TMA precursor adsorbed on bare AlN(10-10), adsorbed as the whole molecule, 1.08 per square nanometre by RPBE-D3//r2SCAN+rVV10 (remark: not checked against measurements; at best metastable, as a reacted form is lower in r2SCAN+rVV10) → adsorption energy with respect to half a free trimethylaluminium dimer -2.29 eV
AlMe2Cl on clean Al(111), adsorbed as the whole molecule, 0.91 per square nanometre by vdW-DF2 (remark: the same calculation in r2SCAN+rVV10 missed its lab check) → ΔE_ads relative to ½ [Al(CH3)2Cl]2(g) -0.07 eV
C_ad on the (111) face of Ir, most favorable site, 1.7 C atoms nm⁻² by BEEF-vdW on rescaled rev-vdW-DF2 geometries (remark: the same calculation in rev-vdW-DF2 missed its lab check on pure metals) → energy change for decomposition of gaseous CH4 into adsorbed C and 2 H2(g) (negative if energy is released) 1.56 eV
AlMe2Cl adsorbed on fluorinated bixbyite In2O3(111), with 3.4 bridging F per nm², adsorbed as the whole molecule, 0.56 per square nanometre by r2SCAN+rVV10 (remark: not checked against measurements; at best metastable, as a reacted form is lower in r2SCAN+rVV10) → ΔE_ads relative to ½ [Al(CH3)2Cl]2(g) -1.73 eV
AlMe3 adsorbed on Pt(111), with a quarter layer of O in fcc hollows (2×2), adsorbed as the whole molecule, 0.94 per square nanometre by rev-vdW-DF2 (remark: not checked against measurements; at best metastable, as a reacted form is lower in r2SCAN+rVV10) → adsorption energy with respect to half a free trimethylaluminium dimer -0.29 eV
F_ad on the (110) face of W, most favorable site, 1.8 F atoms nm⁻² by RPBE on rescaled rev-vdW-DF2 geometries (remark: the same calculation in rev-vdW-DF2 missed its lab check on pure metals) → adsorption energy (F taken from gaseous HF minus ½ H2, negative if exothermic) -0.90 eV
AlMe3 adsorbed on a free monolayer of WS2, adsorbed as the whole molecule, 0.72 per square nanometre by rev-vdW-DF2//r2SCAN+rVV10 (remark: not checked against measurements) → adsorption energy with respect to half a free trimethylaluminium dimer -0.06 eV
Ru(0001) with adsorbed BH3 and no other surface species or termination layer, adsorbed as the whole molecule, 0.99 per square nanometre by vdW-DF2 (remark: the same calculation in r2SCAN+rVV10 missed its lab check) → E(adsorbate/surface) − E(surface) − ½E(B2H6) -1.12 eV
AlMe3 adsorbed on bare Ge(100), with buckled dimers (p(2×2)), adsorbed as the whole molecule, 0.78 per square nanometre by RPBE-D3//r2SCAN+rVV10 (remark: the same calculation in r2SCAN+rVV10 missed its lab check; at best metastable, as a reacted form is lower in r2SCAN+rVV10) → adsorption energy with respect to half a free trimethylaluminium dimer -0.05 eV
N2/porous h-BN (one molecule, free-standing monolayer, one six-atom ring removed, one H on each of the 6 pore-edge atoms) by RPBE-D3(0) on r2SCAN+rVV10 geometries (remark: r2SCAN+rVV10 missed its lab check on the few such cases measured) → adsorption energy E_ads in the physisorbed state (negative when bound) -0.111 eV
AlMe3 adsorbed on hydroxylated wurtzite ZnO(10-10), with 3.0 terminal OH, 3.0 bridging OH and 3.0 H2O per nm², adsorbed as the whole molecule, 0.75 per square nanometre by rev-vdW-DF2//r2SCAN+rVV10 (remark: not checked against measurements; a bond of the surface opens) → adsorption energy with respect to half a free trimethylaluminium dimer -0.90 eV
atomic H on the Al/Ir-terminated IrAl(110) surface, 2.0 H atoms/nm², most stable site by BEEF-vdW on rescaled rev-vdW-DF2 geometries (remark: the same calculation in rev-vdW-DF2 missed its lab check on pure metals) → H binding energy on the surface relative to half a gas-phase H2 molecule (negative if exothermic) -0.42 eV
Me2AlCl on H-terminated Si(111) (one H per top-layer Si atom), adsorbed as the whole molecule, 0.87 per square nanometre by RPBE-D3//r2SCAN+rVV10 (remark: not checked against measurements) → ΔE_ads relative to ½ [Al(CH3)2Cl]2(g) 0.13 eV
AlMe2Cl adsorbed on chlorinated monoclinic HfO2(-111), with 2.3 terminal Cl and 6.9 bridging Cl per nm², adsorbed as the whole molecule, 0.76 per square nanometre by rev-vdW-DF2//r2SCAN+rVV10 (remark: not checked against measurements) → ΔE_ads relative to ½ [Al(CH3)2Cl]2(g) -0.05 eV
adsorbed H atom on CoSi2(111) with Si termination, most favorable site, 2.0 H atoms nm⁻² by r2SCAN+rVV10 on rescaled rev-vdW-DF2 geometries (remark: the same calculation in rev-vdW-DF2 missed its lab check on pure metals; the thin clean slab is slightly more stable with its upper planes slid) → H binding energy on the surface relative to half a gas-phase H2 molecule (negative if exothermic) -0.52 eV
AlCl3 adsorbed on GaN(0001) with 3/4 ML Cl (three Cl per four top Ga atoms), adsorbed as the whole molecule, 0.95 per square nanometre by r2SCAN+rVV10 (remark: not checked against measurements; the slab has an unscreened polarization field) → E(adsorbate/surface) − E(surface) − ½E(Al2Cl6) 0.14 eV